DFT results

AuNiMn2Sb2 (R3m, rhombohedral), (0001) biaxial strain, ε∥ = +1%, ε⊥ = 0 | DFT (PBE) | calculated band gap: 0.00 eV
Al4P3As (R3m), +3% shear strain between [0001] and [11-20] | HSEsol | calculated band gap: 1.86 eV
GeZr3O8 (C222) | HSEsol | calculated band gap: 5.19 eV
antiperovskite InSc3B (Pm-3m, cubic), P = 3 GPa | DFT-LDA | calculated band gap: 0.00 eV